We ran DFT (r2SCAN) on a (11-20) slab of Ba1 Bi1 Pt1 in P6_3/mmc (thickness t = 9.4 Å) and found that its mean NN distance is 2.891 Å, its vertical distance between the film's topmost and bottommost nuclei is 7.859 Å and its shortest interatomic distance d_min is 2.673 Å.
When a (100) slab of Ge3 Pd2 in Pnma (thickness t = 8.4 Å) is calculated with DFT (r2SCAN), the mean NN distance is 2.483 Å, the vertical distance between the film's topmost and bottommost nuclei is 7.746 Å and the shortest interatomic distance d_min is 2.430 Å.